Computed values

crystal, space group, case, method, remark, result, expt.
indium(II) telluride, "R3m, rhombohedral", "nanosheet, 1 monolayer", LDA, -, electron effective mass m* 0.14 m_0, -
NaCl-type lithium bromide(001) surface, -, 8.1 Å slab, LDA, -, ionization potential 6.7 eV, -
ordered In0.5Ga0.5Te, "P63mc, hexagonal", "nanosheet, 1 monolayer", r2SCAN+D3(BJ), -, cleavage energy 0.2 J/m^2, -
K3P, P63/mmc, "(0001) surface, 14.6 Å film", LDA, -, mean nearest-neighbour distance 3.211 angstrom; z_max − z_min of the slab's atomic positions 13.07 angstrom; min. internuclear distance 3.165 angstrom, -
TaNbP2, Imm2, "W substituting for Ta, 1 in 9", GGA-PBE, -, calculated gap between the highest occupied and lowest unoccupied levels 0.000 eV, -
SnGe2O6, C2, -, r²SCAN, -, a 9.162 angstrom; unit cell dimension b 4.933 angstrom; c lattice constant 5.856 angstrom; volumetric mass density 4.517 g cm⁻³; mean nearest-neighbour distance 1.769 angstrom; conventional unit cell angle β 90.03 deg, -
HfSe2, P-3m1, "P substituting for Se, under -0.5% of biaxial strain in the (0001) plane, 1 in 18", PBE+D3(BJ), -, a 3.697 angstrom; c lattice constant 6.013 angstrom; ⟨d⟩ from the doped site to its 3 NNs 2.525 angstrom; relative variation of the volume per atom -1.252 %, -
Cu2GaBSe4, "I-4, tetragonal", "neutral interstitial Se, supercell of 32 atoms", GGA-PBEsol, -, calculated maximum gap around the Fermi energy 0.717 eV; calculated gap between the highest occupied and lowest unoccupied levels 0.717 eV, -
FeCo2Pd5, "Pm, monoclinic", -, GGA-PBEsol, -, mean nearest-neighbour (NN) distance of palladium for a coordination number of 12 2.685 angstrom, -
Bi6Te5SSe3, -, nanosheet, HSE06, -, calculated bandgap 1.5 eV, -
VNbCN, "P3m1, trigonal", -, GGA-PBEsol, -, DOS near EF (about ±0.2 eV) 0.647 states/eV per atom; mean magnitude of the group velocity on the Fermi surface 2.816 10⁵ m/s; Hill-averaged shear modulus GH 177.6 GPa; polycrystalline Young's modulus (Hill) 447.7 GPa; elastic modulus C11 534.6 GPa; elastic modulus C12 208.7 GPa, -
CdHg2Te3(010) surface, "Imm2, orthorhombic", 6.9 Å slab, GGA-PBEsol, -, surface energy per unit area 0.2 J/m^2, -
ordered Sn0.5Ge0.5S2, "P-3m1, trigonal", "Sb substituting for S (next to 3 Ge), substitution level 1/16", rev-vdW-DF2, -, a 3.575 angstrom; c lattice constant 11.88 angstrom; ⟨d⟩ from the doped site to its 3 NNs 2.812 angstrom; relative variation of the volume per atom 2.636 %, -
ordered Sn0.2Ge0.4Si0.4, "Cm, monoclinic", "neutral Si on the Ge site (next to 3 Si and 1 Sn), supercell of 30 atoms", GGA-PBEsol, -, mean outward NN displacement Δr around the defect -0.040 angstrom; maximum displacement of a host atom from its unrelaxed position 0.041 angstrom, -
wurtzite GaP, P63mc, "(10-10) surface, 16.8 Å film", PBE+D3(BJ), doubtful: it includes the strain energy of another functional's geometry, surface energy per unit area 0.9 J/m^2, "GaP (zinc-blende, F-43m): surface energy 1.9 J/m² ((110) face)"
Mn2SbBi, P-6m2, "(11-20) surface, 4.2 Å film", GGA-PBE, -, net spin moment 1.6 μB/atom, -